First-principles data

| Compound | Case | Method | Remark | Result |
|---|---|---|---|---|
| gaseous SiCl2(NEt2) | name: dichloro(diethylamido)silicon | ωB97M-V//ωB97X-D3(BJ) | - | Si 3p AO contribution to the excess-electron MO (optimized anion) 37 %; Si 3s AO contribution to the excess-electron MO (optimized anion) 30 %; Cl 3p AO contribution to the excess-electron MO (optimized anion) 23 %; rms radius of the anion orbital holding the extra electron after geometry relaxation 1.9 Å |
| gaseous SiMe | name: methylsilicon | ωB97M-V//ωB97X-D3(BJ) | - | Si 3p AO contribution to the excess-electron MO (optimized anion) 96 %; rms radius of the anion orbital holding the extra electron after geometry relaxation 2.0 Å |
| gaseous SiF2(NEt2) | name: (diethylamido)difluorosilicon | ωB97M-V//ωB97X-D3(BJ) | - | Si 3p AO contribution to the excess-electron MO (optimized anion) 40 %; Si 3s AO contribution to the excess-electron MO (optimized anion) 34 %; F 2p AO contribution to the excess-electron MO (optimized anion) 11 %; N 2p AO contribution to the excess-electron MO (optimized anion) 4 %; rms radius of the anion orbital holding the extra electron after geometry relaxation 1.7 Å |
| gaseous SiH3(SH) | name: (sulfanyl)silane | ωB97M-V//ωB97X-D3(BJ) | the ion is at best metastable | Si 3p AO contribution to the excess-electron MO (optimized anion) 46 %; S 3p AO contribution to the excess-electron MO (optimized anion) 25 %; Si 3s AO contribution to the excess-electron MO (optimized anion) 14 %; H 1s AO contribution to the excess-electron MO (optimized anion) 10 %; rms radius of the anion orbital holding the extra electron after geometry relaxation 2.3 Å |
| gaseous Si(GeH3)(OMe)3 | name: (germyl)trimethoxysilane | ωB97M-V//ωB97X-D3(BJ) | the ion is at best metastable | Si 3p AO contribution to the excess-electron MO (optimized anion) 25 %; Ge 4p AO contribution to the excess-electron MO (optimized anion) 15 %; Si 3s AO contribution to the excess-electron MO (optimized anion) 15 %; H 1s AO contribution to the excess-electron MO (optimized anion) 14 %; Ge 4s AO contribution to the excess-electron MO (optimized anion) 10 %; O 2p AO contribution to the excess-electron MO (optimized anion) 8 % |
| gaseous SiHCl2Br | name: bromodichlorosilane | ωB97M-V//ωB97X-D3(BJ) | - | Si 3p AO contribution to the excess-electron MO (optimized anion) 30 %; Si 3s AO contribution to the excess-electron MO (optimized anion) 24 %; Br 4p AO contribution to the excess-electron MO (optimized anion) 20 %; Cl 3p AO contribution to the excess-electron MO (optimized anion) 19 %; rms radius of the anion orbital holding the extra electron after geometry relaxation 2.1 Å |
| gaseous SiMe2(OEt) | name: ethoxodimethylsilicon | ωB97M-V//ωB97X-D3(BJ) | - | Si 3p AO contribution to the excess-electron MO (optimized anion) 53 %; Si 3s AO contribution to the excess-electron MO (optimized anion) 21 %; H 1s AO contribution to the excess-electron MO (optimized anion) 7 %; C 2p AO contribution to the excess-electron MO (optimized anion) 6 %; O 2p AO contribution to the excess-electron MO (optimized anion) 6 %; excess-electron orbital weight outside the occupied free-atom shells (relaxed anion) 5 % |
| gaseous SiMe2(NCO) | name: (isocyanato)dimethylsilicon | ωB97M-V//ωB97X-D3(BJ) | - | Si 3p AO contribution to the excess-electron MO (optimized anion) 54 %; Si 3s AO contribution to the excess-electron MO (optimized anion) 22 %; C 2p AO contribution to the excess-electron MO (optimized anion) 9 %; H 1s AO contribution to the excess-electron MO (optimized anion) 6 %; rms radius of the anion orbital holding the extra electron after geometry relaxation 2.0 Å |
| gaseous SiEt3 | name: triethylsilicon | ωB97M-V//ωB97X-D3(BJ) | - | Si 3p AO contribution to the excess-electron MO (optimized anion) 60 %; Si 3s AO contribution to the excess-electron MO (optimized anion) 18 %; H 1s AO contribution to the excess-electron MO (optimized anion) 9 %; C 2p AO contribution to the excess-electron MO (optimized anion) 7 %; rms radius of the anion orbital holding the extra electron after geometry relaxation 2.0 Å |
| gaseous SiF3(NHtBu) | name: (tert-butylamino)trifluorosilane | ωB97M-V//ωB97X-D3(BJ) | the ion is at best metastable | Si 3p AO contribution to the excess-electron MO (optimized anion) 36 %; Si 3s AO contribution to the excess-electron MO (optimized anion) 28 %; F 2p AO contribution to the excess-electron MO (optimized anion) 18 %; excess-electron orbital weight outside the occupied free-atom shells (relaxed anion) 9 %; rms radius of the anion orbital holding the extra electron after geometry relaxation 1.8 Å |
| gaseous SiHMe(OEt) | name: ethoxohydrido(methyl)silicon | ωB97M-V//ωB97X-D3(BJ) | - | Si 3p AO contribution to the excess-electron MO (optimized anion) 62 %; Si 3s AO contribution to the excess-electron MO (optimized anion) 21 %; H 1s AO contribution to the excess-electron MO (optimized anion) 7 %; C 2p AO contribution to the excess-electron MO (optimized anion) 6 %; rms radius of the anion orbital holding the extra electron after geometry relaxation 1.8 Å |
| gaseous SiFBr | name: bromofluorosilylene | ωB97M-V//ωB97X-D3(BJ) | - | Si 3p AO contribution to the excess-electron MO (optimized anion) 86 %; Br 4p AO contribution to the excess-electron MO (optimized anion) 6 %; F 2p AO contribution to the excess-electron MO (optimized anion) 5 %; rms radius of the anion orbital holding the extra electron after geometry relaxation 2.0 Å |